| Formula | Space group | System | observed | Method | Remark | Result |
|---|---|---|---|---|---|---|
| zinc-blende AlAs | F-43m | (110) surface, 10.1 Å film | AlAs (zincblende, F-43m): electron affinity 3.51 eV (298 K) | PBE0@PBE | - | CBM depth below vacuum 4.0 eV |
| orthorhombic potassium niobate | - | neutral O-site vacancy (V_O) (site 2 of 2), (100) biaxial strain ε = -1%, 30-atom cell, relative to the pure elements | - | MACE-MPA-0 (machine-learned potential) | - | ΔEf 4.4 eV |
| MgZnO2 | P3m1 | (11-20) surface, 9.9 Å film | - | r2SCAN+rVV10 | - | ionisation energy 6.0 eV |
| Hg₃O₂Cl₂ | P2₁/c | (001) facet, d_slab = 9.6 Å | - | PBE+D3 | doubtful: it includes the strain energy of another functional's geometry | surface energy σ 0.4 J/m2 |
| ferroelectric lithium tantalate | R3c | (112̄0) facet, d_slab = 10.3 Å | - | r2SCAN+D3(BJ) | - | CBM depth below vacuum 3.2 eV |
| TiSSe | P3m1 | nanosheet, thickness 1 layer | - | PBE+D3(BJ) | - | mean density of states in a window of roughly ±0.2 eV centred on EF 0.259 states/eV per atom |
| CoSBr | Pmmn | nanosheet, thickness 1 layer | - | rVV10 | - | work function Φ 5.9 eV |
| ordered Ge₁.₅Si₁.₅N₄ | R3 | substitutional Al on the Si site (Al_Si), 1 in every 6 substituted | - | GGA-PBEsol | doubtful | total spin moment per cell 0.058 Bohr magnetons; highest spin magnetic moment among all atomic sites 0.047 Bohr magnetons |